ZrSi2-type HfSi₂, +1.5% biaxial strain in the (010) plane
functional: HSE06 hybrid DFT
remark: without LO-TO splitting
highest-frequency Γ mode without LO–TO splitting: 426 cm-1

CsInBr₂ (#166)
functional: GGA-PBEsol
mean atomic volume: 40.1 Å^3/atom

La₄Pb₃GeO₄ (#107)
functional: r2SCAN meta-GGA
remark: without LO-TO splitting
highest-frequency Γ mode without LO–TO splitting: 506 cm-1

HfTeSe₂S₂ (#2)
functional: rVV10
B0: 34 GPa

Y₃Sc₂Ga₂N₇ (#139)
functional: GGA-PBEsol
remark: doubtful: the gap is so narrow that the bands may be crossed or inverted
calculated minimum direct energy gap: 0.094 eV

TlGa4AlSb6 (P3m1)
functional: DFT-LDA
enthalpy of formation: -0.09 eV atom⁻¹

Na₂TlInCl₄ (#10)
functional: HSE06 hybrid DFT
calculated minimum direct energy gap: 3.843 eV

La₆IrO₁₂ (#148), +2.4% uniaxial strain along [0001]
functional: HSE06 hybrid DFT
lattice parameter a: 10.21 Å
c-axis length: 10.14 Å
ρ: 6.624 g/cm³
mean distance to the closest neighbouring atom: 2.186 Å
minimum distance from La to its nearest neighbors: 2.325 Å
longest La bond length in the first coordination shell: 2.741 Å